Task: estimate the r2SCAN+rVV10 result for a surface Ta atom (bonded to 10 Ta, and to N of the adsorbate; level with the adsorbate-free surface's top heavy atom; one of 2 alike) beside reacted NO (split into N (on Ta) and O (on Ta)) on clean Ta(110) surface (coverage 0.81 per nm²) (remark: other products may be lower).
Answer: d_min(Ta–Ta) 2.76 Å, longest Ta–Ta bond 3.36 Å and bond length between surface Ta and adsorbate N 2.22 Å